Calculated properties

- graphite (0001), one impact of a neutral 14 eV Ar atom, incident axis tilted 45° from the surface normal, two top-layer C atoms 1.26 and 0.43 Å off axis, slab T = 0 K, depth from the top host atom (+ below, − above): r2SCAN molecular dynamics (remark: one trajectory, not a mean) kinetic energy of the slab (at 148.1 fs) 3.56 eV
- amorphous InGaZnO4 of low density (4.75 g/cm³), In atom (bonded to 5 O; 3.12 Å from the defect) at interstitial H (charge +1; as a hydroxyl; nearest metals Zn at 2.3 Å, Zn at 2.4 Å, In at 2.6 Å, Zn at 2.7 Å and Ga at 2.9 Å): r²SCAN (remark: not checked against measurements; a learned potential made the glass; without the cell's charged background, about 0.2 eV higher per unit of positive charge; with the core hole its sign may differ) initial-state In 1s binding-energy shift (relative to its element's mean in the defect-free film) 0.25 eV, initial-state In 1s binding-energy shift (relative to the same atom without the defect) 0.23 eV
- methyl alcohol adsorbed on an uncovered titanium (0001) surface, not dissociated, surface concentration 0.84E14 cm-2: RPBE (remark: the slab's magnetism is unchecked; at best metastable, as a reacted form is lower in r2SCAN+rVV10) shortest bond from adsorbate O to surface Ti 2.42 Å
- α-quartz SiO<sub>2</sub>(0001) with a surface concentration of geminal silanols of 9.7 × 10¹⁴ cm⁻², ordered monolayer of the aminosilane C15H35NSi (O-H* + R-SiMe2(NMe2) → O-SiMe2R* + HNMe2, R = undecyl), 1.95 × 10¹⁴ molecules/cm², 2 per cell: rev-vdW-DF2 (remark: this kind of calculation missed its lab check; such tilts were far too large) mean tilt of the tails from the surface normal 66 degrees
- non-crystalline In<sub>2</sub>O<sub>3</sub>, O atom (bonded to 3 In at 2.06 to 2.12 Å), defect-free, melt-quenched sample 4: LAK on r2SCAN geometries (remark: such values missed their lab check; a learned potential made the glass) quadrupole coupling C_Q of ¹⁷O 4.33 MHz
- zinc-blende SiC, manganese-for-carbon substitution, net charge +2, 3 unpaired e⁻, Mn relaxes off-site to a V-Mn_i-like complex, 1E20 defects/cc, no scattering by free electrons or holes: r2SCAN + T-matrix and Boltzmann transport (remark: this method missed its lab check on dopants that give free carriers; the defect's scattering is probably a little low; leaves out scattering by the defect's spin or reorientation) mean phonon-defect scattering rate from the force-constant change alone (2 THz) 0.58 ns⁻¹, mean phonon-defect scattering rate from the force-constant change alone (3 THz) 4.4 ns⁻¹, mean phonon-defect scattering rate from the force-constant change alone (4 THz) 34 ns⁻¹, mean phonon-defect scattering rate from the force-constant change alone (6 THz) 110 ns⁻¹, mean phonon-defect scattering rate from the force-constant change alone (8 THz) 190 ns⁻¹, mean phonon-defect scattering rate from the force-constant change alone (12 THz) 150 ns⁻¹
- Si-doped Pca21 HfO<sub>2</sub>, 6.25% of cation sites, with (010)-layered dopants occupying adjacent cation planes in sequence, zero stress, Hf<sub>30</sub>Si<sub>2</sub>O<sub>64</sub> supercell, single domain, axis 1 ∥ long axis, axis 3 ∥ P (fluorite reference): HSE06 (remark: not checked against measurements; the polar phase is strongly distorted; linear only in small strains) piezoelectric constant e33 -1.28 C/m², piezoelectric constant e31 -1.95 C/m², piezoelectric constant e32 -0.73 C/m², piezoelectric constant e15 -0.22 C/m², piezoelectric constant e24 0.91 C/m²
- fcc Ir(111)/B/fcc Ir(111) junction with 12.1 B atoms per nm², bottom layer first, close-packed rows kept parallel, leads in twinned orientation: r²SCAN (remark: an idealized interface) mean Bader charge of the interlayer's B atoms 0.40 e, shortest B-Ir distance 2.13 Å
- a-In–Ga–Zn–O with cation ratio In:Ga:Zn = 5:1:3, O atom (bonded to 2 In, 1 Ga and 1 Zn at 1.98 to 2.18 Å), defect-free, melt-quenched sample 3: r2SCAN with semicore states (remark: such values missed their lab check; a learned potential made the glass) quadrupole coupling C_Q of ¹⁷O 1.67 MHz
- gas-phase reaction Cu(iPr-amd)2 → Cu(iPr-amd) + iPr-amd, iPr-amd: N,N'-diisopropylacetamidinato: ωB97M(2)//PBE0-D3(BJ) (remark: not checked against measurements) bond dissociation enthalpy at 298 K 253.1 kJ/mol
- paired Y_Zr and V_O at the 180° DW on (010) in o-ZrO<sub>2</sub> (Pca2_1), with tetragonal displacements inverted across the wall and no slip of the polar layers, giving local Pbca order, defect associate of charge +1 occupying (0, 0, 0) and (0.25, -0.25, 0.25) in reduced coordinates of the nonpolar parent, 3-fold oxygen site, 54 Å² of wall per associate, wall motion taking oxygen across the cation plane: PBEsol on r2SCAN+rVV10 geometries (remark: not checked against measurements; the defect's form is only metastable; uncorrected for its images' field, which can attract the wall) barrier for the wall to step through the defect (easier direction) 0.803 eV, barrier for the wall to step through the defect (harder direction) 0.884 eV, highest overall climb for the wall to pass the defect (easier direction) 0.858 eV, highest overall climb for the wall to pass the defect (harder direction) 0.884 eV
- a-In–Ga–Zn–O with cation ratio In:Ga:Zn = 1:1:4, Zn atom (bonded to 5 O; 3.95 Å from the defect) at an O vacancy holding two H (charge 0; as two H on metals; the missing O was bonded to 1 Ga and 2 Zn; nearest metals Zn at 1.8 Å, Zn at 1.9 Å, Ga at 2.4 Å, Zn at 3.3 Å and Ga at 3.3 Å): r²SCAN (remark: not checked against measurements; a learned potential made the glass; with the core hole its sign may differ) initial-state Zn 1s binding-energy shift (relative to its element's mean in the defect-free film) -0.37 eV, initial-state Zn 1s binding-energy shift (relative to the same atom without the defect) -0.09 eV
- Mo in Im-3m, Au on Mo's site at the top of the slip by 1/2[11-1] on (112): r²SCAN Bader charge of Au (on the site nearest the fault plane) -1.11 e, distance from Au to its nearest atom (on the site nearest the fault plane) 2.728 Å, Bader charge of Au (far from the fault) -1.15 e, distance from Au to its nearest atom (far from the fault) 2.795 Å, relaxation volume (far from the fault) 1.6 Å³
- wurtzite ZnO with Mg on 33.3% of the cation sites, (0001) film at 0% biaxial strain, one quasi-random Zn32Mg16O48 cell, uniform polarization reversal through the layered hexagonal structure: HSE06 on r2SCAN+rVV10 geometries (remark: not checked against measurements) switching barrier 237.1 meV per formula unit
- Hf<sub>0.5</sub>Zr<sub>0.5</sub>O<sub>2</sub>/SiO<sub>2</sub> (IL)/Si(001), Si atom (bonded to 3 O at 1.61 to 1.66 Å and 1 Si at 2.51 Å; 1.2 Å from the defect's centre; 2.4 Å into the amorphous SiO2 from the Si/SiO2 interface at the channel's upper face) at an O vacancy (charge 0; 2.2 Å into the amorphous SiO2 from the Si/SiO2 interface at the channel's upper face) in a stack: r2SCAN ΔSCF on HSE06 geometries (remark: atoms' shifts narrowly missed their lab check; one small model of the interface; the frozen core made Si's shifts 12% too large in test molecules) core-level Si 2p binding-energy shift (relative to the same atom without the defect) -0.74 eV
- solid Al3(OMe)3Cl6, molecular crystal, SG P21/c, 4 f.u./primitive cell: rev-vdW-DF2 density 1.716 g/cm³, lattice constant along the unique axis 13.617 Å, lowest optical phonon wavenumber at Γ 21 cm-1
- a-In–Ga–Zn–O with cation ratio In:Ga:Zn = 2:1:1, 18 Ga atoms, defect-free, melt-quenched sample 3: HSE06 on r2SCAN geometries (remark: such values missed their lab check; a learned potential made the glass) mean size of the quadrupole coupling C_Q of ⁷¹Ga (over all) 15.9 MHz, mean size of the quadrupole coupling C_Q of ⁷¹Ga (over the 12 bonded to 4 O) 16.6 MHz, mean size of the quadrupole coupling C_Q of ⁷¹Ga (over the 5 bonded to 5 O) 15.2 MHz
- overlayer of C<sub>6</sub>H<sub>6</sub> on Si-terminated Mo<sub>3</sub>Si(110), A = 2.03 nm²: rev-vdW-DF2 work function (3.4 per nm²) 3.89 eV, mean Bader charge per adsorbate (3.4 per nm²) -0.20 e
- gaseous Te(NH2)2, name: diamidotellurium: ωB97M-V without VV10//ωB97X-D3(BJ) (remark: not checked against measurements) mean static electronic polarizability 8.93 Å³
- S in the fcc-Cu Σ9(111)/(-1-15)[1-10] asymmetric tilt GB, Cu-site substitution at the site of greatest compression, GB area per solute 1.00 nm²: r²SCAN (remark: this method missed its lab check) segregation energy from a substitutional site in bulk Cu (negative if bound) -0.37 eV
- IrO2 in P42/mnm, r2SCAN structure: PBEsol ballistic conductance per area (across the (001) plane) 0.529 ×10¹⁵ S/m², ballistic conductance per area (across the (100) plane) 0.686 ×10¹⁵ S/m², ballistic conductance per area (across the (110) plane) 0.649 ×10¹⁵ S/m², ballistic conductance per area (across the (101) plane) 0.583 ×10¹⁵ S/m², ballistic conductance per area (across the (111) plane) 0.611 ×10¹⁵ S/m²
- gaseous NbF2, name: niobium difluoride: CCSD(T)//ωB97X-D3(BJ) (remark: not checked against measurements) vertical ionization energy 8.28 eV, adiabatic ionization energy 8.16 eV, vertical electron affinity 1.06 eV, adiabatic electron affinity 1.11 eV, anion vertical detachment energy 1.14 eV
- the reaction Al(N(CH3)2)Cl* → AlCl* + N(CH3)2* on Al/Ni-terminated NiAl(110): RPBE//rev-vdW-DF2 (remark: this method puts whole depositions too far uphill) reaction energy (each species adsorbed separately) 0.88 eV
- EtNH2 adsorbed on bare NiSi(010), in the setting Pnma, whose b is the shortest axis, not dissociated, surface concentration 0.89E14 cm-2: r2SCAN+rVV10 (remark: the thin slab distorts; the surface is metastable, as it has a lower form) deformation energy of the surface 0.05 eV, deformation energy of the adsorbate 0.06 eV, interaction energy of the deformed adsorbate and surface -1.85 eV, nonlocal dispersion term of the adsorption energy -0.32 eV
- InF<sub>2</sub> + F⁻ channel of DEA to gaseous InF<sub>3</sub>: B2GP-PLYP-D3(BJ)//ωB97X-D3(BJ) (remark: not checked against measurements) thermochemical threshold energy at 0 K 0.95 eV
- copper at the Σ3 (111)[1-10] symmetric tilt grain boundary in fcc rhodium, 0.75 nm² per solute atom: r²SCAN (remark: only its sign was checked against measurements; the host has moments that may be an artifact) Rice-Wang change in the work of separation per solute atom (negative if embrittling) (solute at its most stable site on either fracture surface) -0.26 eV, change in the work of separation per area (solute at its most stable site on either fracture surface) -0.06 J/m²
- the gas-phase dissociation ZrCl4(PMe3) → ZrCl4 + PMe3: B2GP-PLYP-D3(BJ)//ωB97X-D3(BJ) (remark: not checked against measurements) bond dissociation energy at 0 K 1.18 eV
- Hf on Mo's site in free-standing monolayer 2H-MoTe2: HSE06 (remark: a charge is only barely stable) most stable charge with Fermi level in mid gap -1 e, highest stable charge 1 e, lowest stable charge -2 e
- hexagonal La<sub>2</sub>O<sub>3</sub>, lanthanum vacancy adjacent to an oxygen vacancy, net charge -1, at the O lattice position having 4 La atoms 2.37 to 2.45 Å away: r²SCAN (remark: such values missed their lab check) initial-state O 1s binding-energy shift from the perfect crystal (one atom 4.2 Å from the defect's centre) -0.40 eV
- reaction SiCH3* → CH3* + Si* on Si-terminated IrSi(011) (axes b < a < c): harmonic transition-state theory on RPBE//rev-vdW-DF2 log10 of the forward rate constant in s⁻¹ (200 °C) -1.9, log10 of the forward rate constant in s⁻¹ (300 °C) 0.6, log10 of the forward rate constant in s⁻¹ (400 °C) 2.3, log10 of the backward rate constant in s⁻¹ (300 °C, per site at unit coverages) 0.4
- beta-Si<sub>3</sub>N<sub>4</sub>, tin-for-silicon substitution, q = -2, Sn displaced from the lattice site on relaxation, similar to a vacancy–interstitial complex: r²SCAN distance from Sn to N (the nearest N among the neighbors of Sn and of its starting site) 2.12 Å, stretching force constant between Sn and N (the nearest N among the neighbors of Sn and of its starting site) 9.0 eV/Å², distance from Sn to N (the 2nd to 3rd nearest N among the neighbors of Sn and of its starting site) 2.17 Å, stretching force constant between Sn and N (the 2nd to 3rd nearest N among the neighbors of Sn and of its starting site) 6.8 eV/Å², distance from Sn to N (the 4th nearest N among the neighbors of Sn and of its starting site) 3.59 Å, stretching force constant between Sn and N (the 4th nearest N among the neighbors of Sn and of its starting site) -0.7 eV/Å²
- gadolinium-doped wurtzite Al<sub>0.67</sub>Sc<sub>0.33</sub>N (4.17% of cation sites), stress-free, single Al<sub>30</sub>Sc<sub>16</sub>Gd<sub>2</sub>N<sub>48</sub> special quasirandom structure, lowest-barrier path found without constraints for polarization reversal in 48 formula units: HSE06 on r2SCAN+rVV10 geometries (remark: not checked against measurements) switching barrier 60.6 meV per formula unit